Simulation summary

Formula; System; Theory; Remark; Result
gaseous OBr2; name: oxygen dibromide; ωB97M-V//ωB97X-D3(BJ); -; "Br 4p AO contribution to the ionized MO (vertical ionization) 60 %; O 2p AO contribution to the ionized MO (vertical ionization) 40 %; rms radius of the hole orbital for vertical ionization 1.8 Å"
gaseous InF2Br; name: bromodifluoroindium; ωB97M-V//ωB97X-D3(BJ); -; "Br 4p AO contribution to the ionized MO (vertical ionization) 95 %; rms radius of the hole orbital for vertical ionization 1.4 Å"
gaseous AlBr3(OMe2); name: tribromo(dimethyl ether)aluminium; ωB97M-V//ωB97X-D3(BJ); -; "Br 4p AO contribution to the ionized MO (vertical ionization) 100 %; rms radius of the hole orbital for vertical ionization 2.5 Å"
gaseous GeFBr2; name: dibromofluorogermyl radical; ωB97M-V//ωB97X-D3(BJ); -; "Br 4p AO contribution to the ionized MO (vertical ionization) 42 %; Ge 4s AO contribution to the ionized MO (vertical ionization) 24 %; Ge 4p AO contribution to the ionized MO (vertical ionization) 23 %; F 2p AO contribution to the ionized MO (vertical ionization) 7 %; rms radius of the hole orbital for vertical ionization 2.0 Å"
gaseous SnBr2I; name: dibromoiodotin; ωB97M-V//ωB97X-D3(BJ); -; "Br 4p AO contribution to the ionized MO (vertical ionization) 29 %; Sn 5p AO contribution to the ionized MO (vertical ionization) 24 %; Sn 5s AO contribution to the ionized MO (vertical ionization) 23 %; I 5p AO contribution to the ionized MO (vertical ionization) 21 %; rms radius of the hole orbital for vertical ionization 2.4 Å"
gaseous AlBr3(NHMe2); name: tribromo(dimethylamine)aluminium; ωB97M-V//ωB97X-D3(BJ); -; "Br 4p AO contribution to the ionized MO (vertical ionization) 100 %; rms radius of the hole orbital for vertical ionization 2.5 Å"
gaseous MnBr2; name: manganese dibromide; ωB97M-V//ωB97X-D3(BJ); spin-contaminated; "Br 4p AO contribution to the ionized MO (vertical ionization) 91 %; Mn 3d AO contribution to the ionized MO (vertical ionization) 8 %; rms radius of the hole orbital for vertical ionization 2.5 Å"
gaseous BBr3; name: boron tribromide; ωB97M-V//ωB97X-D3(BJ); -; "Br 4p AO contribution to the ionized MO (vertical ionization) 100 %; rms radius of the hole orbital for vertical ionization 2.3 Å"